[ωB97X-D3(BJ)] gaseous GaH2(NH3), name: amminedihydridogallium: zero-point energy = 1.383 eV, lowest harmonic wavenumber ν̃_min = 116 1/cm, highest ν_harm = 3631 1/cm
[rev-vdW-DF2] reaction Mo(N(CH3)2)4* → Mo(N(CH3)2)3* + N(CH3)2* on Mo(110): Mo–N distance in the transition state, breaking bond = 2.77 angstrom, TS imaginary mode frequency with a frozen slab (absolute value) = 70 1/cm, q_Bader(ads) at the TS = -0.92 e, ΔE_ZPE‡ for the forward reaction = -0.01 eV
[r2SCAN+rVV10] Hf(NEt2)4 adsorbed on amorphous SiO2 with 4.1 F per nm², coverage 0.69 per nm², intact (remark: one small patch, and a learned potential made the glass; the surface is metastable, as it has a lower form): length of the shortest adsorbate-to-surface Hf-O bond = 2.31 angstrom, length of the shortest adsorbate-to-surface N-Si bond = 1.90 angstrom, largest change in d(Hf–N) from the free to the adsorbed molecule = 0.273 angstrom, largest change in d(C–N) from the free to the adsorbed molecule = 0.060 angstrom, largest change in d(C–H) from the free to the adsorbed molecule = -0.015 angstrom
[DFT (r2SCAN)] amorphous oxide with a metal composition of In:Ga:Zn = 2:1:3, O atom (bonded to 2 In and 1 Ga; 2.68 Å from the defect) at interstitial H (charge -1; as a hydroxyl; nearest metals Zn at 2.4 Å, Zn at 2.6 Å, In at 2.7 Å, In at 2.7 Å and Zn at 2.8 Å) (remark: such values missed their lab check; a learned potential made the glass; it may ionize in a larger cell; metals trap two of the electrons, and in HSE06 such forms are almost never as stable as charge +1; includes a lasting rearrangement of the glass): ¹⁷O quadrupolar coupling constant C_Q = 4.50 MHz, quadrupolar asymmetry = 0.87
[DFT (r2SCAN)] Σ3 (55-1)/(117)[1-10] asymmetric tilt grain boundary in rock-salt ZrN (remark: not checked against measurements; may include another fault beside the boundary; a lower structure may exist): grain boundary energy = 1.467 J m⁻², interface excess volume per area = 0.56 angstrom
[r2SCAN+rVV10] adsorbate-free amorphous InGaZnO4, etch step COF2(g) → COF (on 1 Ga and 1 O) + F (on 2 Zn) (COF2 breaking its C-F bond), 1.16 nm² cell (remark: one patch of a glass that a learned potential made; the saddle covers only a later part of the step): zero-point energy correction to the TS energy with respect to the isolated reactants = 0.06 eV
[rev-vdW-DF2] O on S's site in free-standing monolayer SnS (puckered) (remark: an unsure charge correction; such values missed their lab check): transition level ε(2+/0) measured from the VBM = -0.33 eV, transition level ε(2+/0) measured down from the CBM = 1.83 eV, (+2/0) charge transition level relative to the vacuum level = -5.12 eV
[DFT (r2SCAN)] GaAs (F-43m, cubic), ordered substitutional alloy with Mg occupying 1/8 of the Ga sites, neutral Ga7MgAs8 cell of symmetry F-43m, in tension along [111], other stresses relaxed: transverse strain ε_[1-10] under an applied tensile strain of 1% = -0.3 %, transverse strain ε_[1-10] under an applied tensile strain of 2.5% = -0.6 %, transverse strain ε_[1-10] under an applied tensile strain of 5% = -1.2 %, transverse strain ε_[1-10] under an applied tensile strain of 7.5% = -1.6 %, transverse strain ε_[1-10] under an applied tensile strain of 10% = -1.9 %, transverse strain ε_[1-10] under an applied tensile strain of 12.5% = -2.1 %
[hybrid DFT (HSE06)] monoclinic ZrO2, C-vacancy pair (C_{O}–V_{O}), charge -1, spin 1/2, on the O site with 4 Zr at a mean 2.21 Å and the O site with 3 Zr at a mean 2.09 Å, about C1 symmetry, nucleus: Zr with 6 O at 2.04 to 2.28 Å, with the most spin (remark: hardly checked against measurements for such a metal; much of the isotropic part may be the PAW potential's error; the isotropic part is numerically unsure by about 3 MHz; the orbital term is left out, and may be large; the isotropic part lacks core polarization): isotropic component of the ⁹¹Zr hyperfine tensor = -99.9 MHz
[CCSD(T)//ωB97X-D3(BJ)] gas-phase ion-pair formation e⁻ + RhMeCl → RhCl⁻ + CH3⁺ + e⁻ (remark: not checked against measurements): Eth (thermochemical, 0 K) = 10.44 eV
[r2SCAN with half a core hole] a-Ga2O3, O atom (of a hydroxyl; neighbours Ga at 1.92 Å (which has 4 O), Ga at 1.93 Å (5 O); H at 0.968 Å; 0.97 Å from the defect) at interstitial H (charge +1; as a hydroxyl; nearest metals Ga at 2.5 Å, Ga at 2.6 Å, Ga at 2.9 Å, Ga at 3.0 Å and Ga at 3.3 Å), 1 eV broadening, energy scale calibrated to ZnO's measured peak (remark: not checked against measurements; a learned potential made the glass): O K-edge σ_abs at peak 1 of 2 = 1.51 Mb, O K-edge absorption cross section at the 2nd of 2 peaks = 0.80 Mb
[RPBE on rescaled r2SCAN geometries] TiSi2 (Cmcm), free-standing 0.55 nm diameter [001] nanowire, 6 atoms per repeat, as Ti2Si4: density of states at the Fermi level = 0.592 states/(eV atom)
[transition-state theory on optB88-vdW//r2SCAN+rVV10] bare W(110), trimethylaluminium adsorbed on a full inhibitor layer of (dimethylamino)trimethylsilane (bound by SiMe3(NMe2) → SiC5H14N* + ½ H2; 2.0 per nm²), less one molecule per cell,, 1.48 nm² cell, gas at 10 Pa (remark: not checked against measurements; with estimated vibrations): base-10 logarithm of the equilibrium fractional coverage of the intact adsorbate at 250 °C, without reactions = 0.0
[scalar-relativistic r2SCAN] an isolated pair of neutral Mo and Hg atoms, lowest electronic state found, spin-unrestricted: mean-square total spin ⟨S²⟩ at a distance of 0.4 Å = 6.02, mean-square total spin ⟨S²⟩ at a distance of 0.45 Å = 6.00, mean-square total spin ⟨S²⟩ at a distance of 0.5 Å = 2.06, mean-square total spin ⟨S²⟩ at a distance of 0.6 Å = 2.02, mean-square total spin ⟨S²⟩ at a distance of 0.7 Å = 2.02, mean-square total spin ⟨S²⟩ at a distance of 0.8 Å = 2.04
[rev-vdW-DF2] atomic O on the Si-terminated IrSi(011) surface, axes b < a < c, 1.3 O atoms/nm², most stable site: O vibrational frequency (lowest of three modes, frozen lattice) = 196 1/cm, middle of the three vibrational frequencies of O (host atoms fixed) = 335 1/cm, ν_max(O) (highest of 3 modes, fixed host) = 720 1/cm
[HSE06 (relaxed in HSE06)] N on O's site in amorphous In-Ga-Zn oxide (In:Ga:Zn = 1:2:1), at an O site originally bonded to Ga at 1.85 Å, Zn at 1.94 Å, In at 2.27 Å (remark: a learned potential made the glass; not checked against measurements, and a related check on crystals missed; one site in one model): transition level ε(+/0) measured down from the CBM = 1.58 eV, transition level ε(0/−) measured down from the CBM = 0.64 eV, transition level ε(+/−) measured from the VBM = 1.71 eV, transition level ε(+/0) measured from the VBM = 1.24 eV, transition level ε(0/−) measured from the VBM = 2.18 eV
[ωB97M-V//ωB97X-D3(BJ)] gas-phase dissociative ionization e⁻ + Ru(EtCp)Et → RuEt + EtCp⁺ + 2 e⁻ (remark: not checked against measurements; a species has a lower, rearranged form; a ground state's spin is unsure): Eth (thermochemical, 0 K) = 12.18 eV
[optB88-vdW//rev-vdW-DF2] the reaction Ni(CH3N(CH3)CH2C(CH3)O)(dmap)* → Ni(dmap)* + CH3N(CH3)CH2C(CH3)O* on Ni(111), dmap: 1-dimethylamino-2-propoxide (remark: this method puts whole depositions too far uphill): ΔrE for separately adsorbed species = -0.06 eV
[DFT (r2SCAN)] TiN (Fm-3m, cubic), Co on the Ti site: Bader charge on Co = 0.96 e, Co site moment, m(Co) = 1.99 Bohr magnetons, trace of the relaxation volume tensor = -0.7 Å3, minimum Co-N distance = 2.16 angstrom
[ωB97M-V//ωB97X-D3(BJ)] silyl-transfer reaction Ir(CH2CHCH2)(CO)3 + SiH4 → Ir(SiH3)(CO)3 + CH3CHCH2 in the gas phase (remark: not checked against measurements; part of the path wasn't followed, so the barrier may be higher; one step's saddle wasn't found in DFT): enthalpy of the singlet transition state for step 2 of 2 relative to the separated reactants at 298 K = 55.1 kJ/mol
[r2SCAN + T-matrix and Boltzmann transport] Si, substitutional N, charge -1, N relaxed off the site, no free-carrier scattering, 1e20 defects/cm³ (remark: this method missed its lab check on dopants that give free carriers): phonon thermal conductivity at 200 K = 101 W/m·K, phonon thermal conductivity at 400 K = 56.1 W/m·K, phonon thermal conductivity at 600 K = 40.4 W/m·K
[r2SCAN+rVV10] unsupported ultrathin film of rutile-phase SnO2 (P42/mnm) consisting of 6 cation planes parallel to (100), at -2% biaxial strain, bare (remark: not checked against measurements): specific surface energy (mean of both faces, relative to the equally strained crystal) = 1.65 J m⁻², energy relative to the bulk rutile (P42/mnm) phase without strain = 528.0 meV per cation, energy of the equally strained crystal that it was cut from relative to the bulk rutile (P42/mnm) phase without strain = 26.2 meV per cation, magnitude of the vacuum-level step across the film = 0.00 eV
[r2SCAN-D4//ωB97X-D3(BJ)] gas-phase dissociative electron attachment e⁻ + SnMe3(Me-amd) → SnMe3⁻ + Me-amd, Me-amd: N,N'-dimethylacetamidinato (remark: not checked against measurements): Eth (thermochemical, 0 K) = 1.36 eV
[DFT-PBEsol] wurtzite AlN with 33.3% In on the cation sublattice, (0001) film at +2% biaxial strain, one quasi-random Al32In16N48 cell, single domain (remark: not checked against measurements): stiffness tensor element c11 = 281 GPa, stiffness tensor element c12 = 101 GPa, stiffness tensor element c13 = 97 GPa, stiffness tensor element c33 = 271 GPa, stiffness tensor element c44 = 87 GPa